DFT results

Formula & Symmetry & Case & Theory & Formation energy [eV] \\
\hline
trigonal Ga$_5$IrZr$_3$ & No. 157 & neutral $\mathrm{V_{Ga}}$ center (12-fold site), 27-atom cell, from the pure elements & PET-OMAD-S (machine-learned potential) & 1.90 \\